Simulation summary

Crystal  Space group  Case  Theory  Calculated smallest direct gap [eV]
monoclinic ordered Sc0.5Al0.5BN2  Pm, No. 6  uniaxial [001] strain of -1%  r²SCAN0  4.670